With LAK on r²SCAN geometries, we obtain for an O atom (bonded to 1 In, 2 Ga and 1 Zn at 1.83 to 2.65 Å) in low-density amorphous structure of InGaZnO4 at 5.24 grams per cubic centimetre (quenched structure 8, no defects) (remark: such values missed their lab check; a learned potential made the glass) a ¹⁷O C_Q of -3.01 MHz.